Simulation summary

diamond (C), C self-interstitial adjacent to Be at a substitutional site, charge -1, spin 1/2, about C1 symmetry, nucleus: C with 4 C at 1.45 to 1.58 Å, 2.15 Å from the atom with the most spin / HSE06 (remark: this charge is never the stable one) / ¹³C hyperfine A-tensor eigenvalue closest to zero 69.5 MHz / intermediate-magnitude principal value of the ¹³C hyperfine tensor 70.8 MHz / principal ¹³C hyperfine coupling constant of largest magnitude 86.6 MHz / core contribution to A_iso(¹³C) -3.83 MHz